ωB97M-V/SMD//B3LYP-D4 gives the third transition state in the aqueous cleavage of the Si-Ge bond of SiH2(OH)-Ge(SiH3)3 (a cluster model of SiGe) by HF2⁻ (3 further explicit waters, etchant at 1 mol/L, associative path; at this point: H transfer) an IAO net charge q(Si) of the central atom of 1.43 e and an IAO atomic charge on the departing Ge atom of -0.44 e.
ωB97M-V/SMD//B3LYP-D4 gives the fourth transition state in the aqueous cleavage of the Si-Ge bond of Si(GeH3)2(OH)-GeH3 (a cluster model of SiGe) by HF2⁻ (3 further explicit waters, etchant at 1 mol/L, associative path; at this point: H transfer) an IAO net charge q(Si) of the central atom of 1.19 e and an IAO atomic charge on the departing Ge atom of -0.21 e.
ωB97M-V/SMD//B3LYP-D4 predicts that the third transition state in the aqueous cleavage of the Si-Si bond of Si(SiH3)(CH3)(OH)-SiH3 (a cluster model of silicon with carbon) by OH⁻ (3 further explicit waters, etchant at 1 mol/L, associative path; at this point: H transfer) has an IAO net charge q(Si) of the central atom of 1.41 e and an IAO atomic charge on the departing Si atom of -0.01 e.
ωB97M-V/SMD//B3LYP-D4 predicts that the second intermediate in the aqueous cleavage of the Si-H bond of Si(SiH3)(CH3)(OH)-H (a cluster model of silicon with carbon) by F⁻ (3 further explicit waters, etchant at 1 mol/L, associative path; at this point: with the bond broken and a new group on the center) has an IAO net charge q(Si) of the central atom of 1.46 e, an IAO atomic charge on the departing H atom of -0.51 e and a Si-F WBO (newly formed bond) of 0.57.
ωB97M-V/SMD//B3LYP-D4 gives the second intermediate in the aqueous cleavage of the Si-Si bond of Si(GeH3)2(OH)-SiH3 (a cluster model of SiGe) by F⁻ (3 further explicit waters, etchant at 1 mol/L, associative path; at this point: with the bond broken and a new group on the center) an IAO net charge q(Si) of the central atom of 1.16 e, an IAO atomic charge on the departing Si atom of -0.24 e and a Si-F WBO (newly formed bond) of 0.59.
ωB97M-V/SMD//B3LYP-D4 gives the second transition state in the aqueous cleavage of the Si-Si bond of Si(OH)F-Si on an edge of a ten-atom cage cut from silicon and capped with H, as on a (100) face (a cluster model of silicon) by water (3 further explicit waters, in pure water, direct path with no adduct; at this point: 2 H transfers) an IAO net charge q(Si) of the central atom of 1.61 e and an IAO atomic charge on the departing Si atom of -0.23 e.
ωB97M-V/SMD//B3LYP-D4 gives the third transition state in the aqueous cleavage of the Si-Si bond of Si(OH)3-SiH3 (a cluster model of silicon) by OH⁻ (2 further explicit waters, etchant at 1 mol/L, associative path; at this point: H transfer) an IAO net charge q(Si) of the central atom of 1.91 e and an IAO atomic charge on the departing Si atom of -0.07 e.
ωB97M-V/SMD//B3LYP-D4 gives the fourth transition state in the aqueous cleavage of the Si-Si bond of SiHF-Si on an edge of a ten-atom cage cut from silicon and capped with H, as on a (100) face (a cluster model of silicon) by F⁻ (3 further explicit waters, etchant at 1 mol/L, associative path; at this point: H transfer) an IAO net charge q(Si) of the central atom of 1.33 e and an IAO atomic charge on the departing Si atom of -0.22 e.
ωB97M-V/SMD//B3LYP-D4 gives the third intermediate in the aqueous cleavage of the Si-Ge bond of Si(OSiH3)(GeH3)2-GeH3 (a cluster model of SiGe under its native oxide) by HF2⁻ (3 further explicit waters, etchant at 1 mol/L, associative path; at this point: with the bond broken and a new group on the center) an IAO net charge q(Si) of the central atom of 1.23 e and an IAO atomic charge on the departing Ge atom of -0.30 e.
ωB97M-V/SMD//B3LYP-D4 predicts that the third activated complex of the reaction in which an aqueous HF₂⁻ ion breaks the silicon–germanium bond of the SiGe model compound SiH(GeH₃)(OH)-GeH₃ (3 further explicit waters, etchant at 1 mol/L, associative path; at this point: Si-F forms) has an IAO net charge q(Si) of the central atom of 1.32 e, an IAO atomic charge on the departing Ge atom of -0.39 e and a Wiberg bond index of the forming Si–F bond of 0.13.
ωB97M-V/SMD//B3LYP-D4 gives the third intermediate in the aqueous cleavage of the Si-Ge bond of SiF3-GeH3 (a cluster model of SiGe) by F⁻ (3 further explicit waters, etchant at 1 mol/L, associative path; at this point: with the bond broken and a new group on the center) an IAO net charge q(Si) of the central atom of 2.08 e, an IAO atomic charge on the departing Ge atom of -0.37 e and a Si-O WBO (newly formed bond) of 0.59.
ωB97M-V/SMD//B3LYP-D4 predicts that the third transition state in the aqueous cleavage of the Si-Si bond of Si(OSiH3)3-SiH3 (a cluster model of silicon under its native oxide) by HF2⁻ (3 further explicit waters, etchant at 1 mol/L, associative path; at this point: 2 H transfers) has an IAO net charge q(Si) of the central atom of 2.00 e and an IAO atomic charge on the departing Si atom of -0.14 e.